Simulation summary

When Mn₂FeWO₆ in P1 is calculated with r2SCAN+U (remark: without LO-TO splitting), the highest Γ-point phonon frequency is 785 1/cm. We ran r2SCAN meta-GGA on CuAu-ordered copper indium sulfide in P4̄m2 and found that its specific heat capacity at 300 K is 0.382 J g⁻¹ K⁻¹.